DFT-PBE gives h-TiAl2 ((001) in-plane biaxial strain of -1.5%) a near-Fermi-level density of states (DOS, window half-width ≈ 0.2 eV) of 0.412 states/eV per atom, a strain-induced change in total energy of 5.012 meV atom⁻¹ and an average in-plane stress (σ_xx + σ_yy)/2 (tensile > 0) of -3.422 GPa.